Formula & Space group & System & Functional & Remark & Overall reaction energy per atom removed [eV] \\
\hline
6-fold site of α-AlF3(01-12) & - & reaction Al* + 3 F* + 2 Ga(NMe2)3(g) → Al vacancy + AlF(NMe2)2(g) + 2 GaF(NMe2)2(g) at a top Al atom (originally bonded to 6 F), 1.92 nm² cell & HSE06-D3(BJ)//r2SCAN+rVV10 & r2SCAN+rVV10 missed its lab check on which materials etch & 5.82 \\
MnCl2 (bulk) & R-3m & etch reaction MnCl2(s) + Hacnac(g) → MnCl(acnac)(g) + HCl(g) (acnac = 4-iminopent-2-en-2-olate) & ωB97M-V//r2SCAN+rVV10 & only r2SCAN+rVV10 has a lab check's verdict & 2.36 \\
GaF3 (bulk) & R-3c & etch reaction GaF3(s) + HBr(g) → GaF2Br(g) + HF(g) & rev-vdW-DF2//r2SCAN+rVV10 & only r2SCAN+rVV10 has a lab check's verdict & 1.66 \\
fluorinated (-111)-oriented slab of monoclinic HfO2 with 18.3 × 10¹⁴ fluorine atoms per cm² & - & reaction Hf* + 4 F* + HNMe2(g) → Hf vacancy + HfF3(NMe2)(g) + HF(g) at a top Hf atom (originally bonded to 6 F; already out on the surface, 6.3 Å from its lattice site), in a rebuilt form of the surface, 1.31 nm² cell & rev-vdW-DF2//r2SCAN+rVV10 & r2SCAN+rVV10 missed its lab check on which materials etch; the surface has many rebuilt forms, and lower ones may exist; the surface is metastable, as it has a lower form & 3.07 \\
ZrF4 (bulk) & C2/c & etch reaction ZrF4(s) + 4 HNMe2(g) → Zr(NMe2)4(g) + 4 HF(g) & HSE06-D3(BJ)//r2SCAN+rVV10 & only r2SCAN+rVV10 has a lab check's verdict & 6.92 \\
SnF4(001) & - & reaction Sn* + 4 F* + 4 HNMe2(g) → Sn vacancy + Sn(NMe2)4(g) + 4 HF(g) at a top Sn atom (originally bonded to 6 F), 1.65 nm² cell & HSE06-D3(BJ)//r2SCAN+rVV10 & r2SCAN+rVV10 missed its lab check on which materials etch & 6.07 \\